Calculated properties

[ωB97X-D3(BJ)] gaseous MoClBr3⁻, quartet, anion of: tribromochloromolybdenum: largest ∠Br–Mo–Cl = 113 °
[ωB97X-D3(BJ)] gaseous MoCl2Br3⁺, singlet, cation of: tribromodichloromolybdenum (remark: a ground state's spin is unsure): largest ∠Br–Mo–Cl = 149 °, Cl–Mo–Cl valence angle = 86 °